{"compound": "the intermediate in the aqueous cleavage of the Si-Si bond of Si(OH)3-SiH2BH3⁻ (a cluster model of boron-doped silicon) by OH⁻", "system": "3 further explicit waters, etchant at 1 mol/L, associative path; at this point: adduct", "method": "ωB97M-V/SMD//B3LYP-D4", "remark": "continuum solvation is poor at so high a charge", "Si-Si Wiberg bond order (bond to the leaving group)": 0.87, "intrinsic atomic orbital charge on the central Si [e]": 1.49, "intrinsic atomic orbital charge on the leaving Si [e]": 0.19}
{"compound": "first-formed intermediate of Si-Si bond scission in Si(SiH3)3-SiH3 (cluster model of silicon) by NH2O⁻ in aqueous solution", "system": "3 further explicit waters, etchant at 1 mol/L, associative path; at this point: adduct", "method": "ωB97M-V/SMD//B3LYP-D4", "Si-Si Wiberg bond order (bond to the leaving group)": 0.95, "intrinsic atomic orbital charge on the central Si [e]": 0.17, "intrinsic atomic orbital charge on the leaving Si [e]": 0.35, "Si-O Wiberg bond order (new bond)": 0.33}
{"compound": "second intermediate in the aqueous cleavage of the Si-Si bond of SiF2-Si on an edge of a ten-atom cage cut from silicon and capped with H, as on a (100) face (a cluster model of silicon) by water (helped by NH3)", "system": "3 further explicit waters, etchant at 1 mol/L, associative path; at this point: adduct", "method": "ωB97M-V/SMD//B3LYP-D4", "Si-Si Wiberg bond order (bond to the leaving group)": 0.89, "intrinsic atomic orbital charge on the central Si [e]": 1.21, "intrinsic atomic orbital charge on the leaving Si [e]": -0.04, "Si-O Wiberg bond order (new bond)": 0.70}
{"compound": "first transition state in the aqueous oxidation of the Si-Si bond of SiH-Si at a corner of a ten-atom cage cut from silicon and capped with H, as on a (111) face (a cluster model of silicon) by ClO⁻", "system": "3 further explicit waters, etchant at 1 mol/L, multistep oxidation; at this point: Si-O forms", "method": "ωB97M-V/SMD//B3LYP-D4", "Si-Si Wiberg bond order (bond to the leaving group)": 0.96, "intrinsic atomic orbital charge on the central Si [e]": 0.01, "intrinsic atomic orbital charge on the leaving Si [e]": 0.39}